1. Be diffusion along the Σ11 (113)[1-10] symmetric tilt grain boundary in fcc Rh: r²SCAN (remark: this method missed its lab check) E_segr vs the solute in its ground-state site in bulk Rh (<0 = bound) -0.21 eV